DFT results

crystal & case & functional & remark & reaction energy ΔE$_{r}$ per molecule inserted into the monolayer (from 2.25 to 4.51 molecules/nm², negative if downhill) [eV] \\
\hline
ZrO$_{2}$($\bar{1}$11) (monoclinic, clean surface) & ordered monolayer of the thiol C4H10S (R-SH → RS* + H*, R = butyl, H* on a surface anion) & BEEF-vdW on rev-vdW-DF2 geometries & not checked against measurements; a small difference, which magnifies errors; at one density or more, protons moved, so the layer isn't quite the equation's product & -0.5 \\